tetragonal Pt2YGe2 (P4/nmm, tetragonal), P = 3 GPa by rev-vdW-DF2 -> density of states within about 0.2 eV of the Fermi energy 0.531 states/eV per atom
cubic Pd2MnSb (Fm-3m, cubic), at the lattice parameters of MnNi2Sb by DFT-PBEsol -> density of states within about 0.2 eV of the Fermi energy 0.430 states/eV per atom, mean Fermi velocity ⟨vF⟩ 5.844 10⁵ m/s, electron spin polarization in an energy window around EF -17.61 %, maximum site-projected spin moment 3.479 μB
hexagonal Al3NiPt2Hf3 (P-62m, hexagonal), uniaxial ε_[0001] = +2.4%, ε⊥ = 0 by DFT-r2SCAN -> density of states within about 0.2 eV of the Fermi energy 0.334 states/eV per atom, strain energy 5.884 meV atom⁻¹, stress along the uniaxial loading direction (positive for tension) 4.107 GPa
Cr3Si-type PtTi3 by DFT-PBEsol -> density of states within about 0.2 eV of the Fermi energy 1.230 states/eV per atom, VRH shear modulus G 64.59 GPa, Young's modulus E in the Hill approximation 172.3 GPa, single-crystal elastic constant C11 275.8 GPa, single-crystal elastic constant C12 120.8 GPa, single-crystal elastic constant C44 57.16 GPa
YRh2B2C (I4/mmm) by DFT-r2SCAN -> density of states within about 0.2 eV of the Fermi energy 0.321 states/eV per atom
tetragonal Al4CuRu2 (I4/mmm, tetragonal) by DFT-HSE06 -> density of states within about 0.2 eV of the Fermi energy 0.298 states/eV per atom
tetragonal HgGeBi2 (I-42d, tetragonal) by DFT-r2SCAN -> density of states within about 0.2 eV of the Fermi energy 0.147 states/eV per atom
Ba2CoZnN (P4/mmm) by rev-vdW-DF2 -> density of states within about 0.2 eV of the Fermi energy 0.583 states/eV per atom